Simulation summary

When Hf₃Mn₂Pt in P4/mmm, tetragonal is calculated with r²SCAN, the states at the Fermi level is 0.35 per eV per atom.

We ran r²SCAN on SmMgPt in P6̄2m, hexagonal and found that its mean Bader charge (Sm) is 1.46 e, its mean Bader charge (Mg) is 1.42 e and its mean Bader charge (Pt) is -2.88 e.

When LiAgI₂ in P3m1, trigonal is calculated with r²SCAN+rVV10, the field gradient Vzz (Li) is 0.009 ×10²¹ V/m², the field gradient's asymmetry (Li) is 0.00, the quadrupole coupling size (Li) is 0.0088 MHz, the highest NQR line (Li) is 0.0044 MHz, the field gradient Vzz (Ag) is -0.67 ×10²¹ V/m² and the field gradient's asymmetry (Ag) is 0.00.

We ran r²SCAN+rVV10 shifted to the HSE06 gap on Ag2ScCl5 in Cmcm and found that its refractive index at long wavelengths is 1.85, its electronic permittivity is 3.41, its refractive index at 589 nm is 1.89, its birefringence at long wavelengths is 0.025, its birefringence at 589 nm is 0.031 and its Abbe number is 26.

When CuZn₄ in I4/m, tetragonal is calculated with r²SCAN, the reflectance (450 nm) is 80 %, the reflectance (550 nm) is 80 %, the reflectance (633 nm) is 79 % and the reflectance (650 nm) is 80 %.

When IrPtP in P2₁/c, monoclinic is calculated with r²SCAN, the interband ε2 (3 eV) is 19 and the interband ε2 (5 eV) is 9.2.

When LaY₂Pt₉ in R3̄m, rhombohedral is calculated with r²SCAN, the mean interband ε2 from 800 to 2500 nm is 48.

We ran HSE on SrMn₄Cm₃O₁₂ in Pm, monoclinic and found that its sizes of the largest moments within atomic spheres (Cm) is 6.46 μB and its sizes of the largest moments within atomic spheres (Mn) is 3.34 μB.

We ran r²SCAN+rVV10 on Na3YBi2Se6 in C2/m and found that its electrons per atom (filled shells, Y 4d) is 1.7, its electrons per atom (filled shells, Bi 6s) is 2.0, its band centre from the valence band top (filled shells, Bi 6s) is -9.89 eV, its electrons per atom (filled shells, Bi 6p) is 2.2, its electrons per atom (filled shells, Se 4p) is 4.8 and its band centre from the valence band top (filled shells, Se 4p) is -1.84 eV.

We ran r²SCAN+rVV10 on Sr2Zn2Sb3 in C2/m and found that its elastic constant (C44) is 35.2 GPa, its elastic constant (C55) is 29.1 GPa, its elastic constant (C66) is 20.6 GPa, its elastic constant (C15) is -7.2 GPa, its elastic constant (C25) is 3.4 GPa and its elastic constant (C35) is -4.8 GPa.

When BaAu3Ga in I4mm is calculated with r²SCAN, the permittivity at 633 nm (ε1) is 2.4 and the permittivity at 633 nm (ε2) is 20.

We ran r²SCAN+U on CsKWF₆ in P3̄1c, trigonal and found that its distance to the next valence band of its spin is 0.00 eV.

We ran r²SCAN + SOC on SrSn(AsO₄)₂ in C2/m, monoclinic and found that its valence spin splitting is 0.00 meV, its valence spin splitting coefficient α is 0.00 eV Å, its conduction spin splitting is 0.00 meV and its conduction spin splitting coefficient α is 0.00 eV Å.

When Sr₃Pt₇B₂ in R3̄m, rhombohedral is calculated with r²SCAN, the plasma frequency is 2.99 eV, the rms Fermi velocity is 5.68 ×10⁵ m/s, the resistivity times mean free path is 33.0 ×10⁻¹⁶ Ω m², the lowest plasma frequency is 2.38 eV, the highest plasma frequency is 3.95 eV and the resistivity times mean free path along best axis is 21.1 ×10⁻¹⁶ Ω m².

When Cu₂CdGeTeSe₃ in Cm, monoclinic is calculated with r²SCAN+rVV10, the hole mass (along b) is 0.37 m_e, the hole mass (at 8° from the normal to the ab plane) is 0.63 m_e and the hole mass (at 8° from a) is 1.6 m_e.

When Ba₄MgAg in P4/mmm, tetragonal is calculated with r²SCAN, the width of hyperbolic range is 0.00 eV and the mean interband ε2 from 800 to 2500 nm is 24.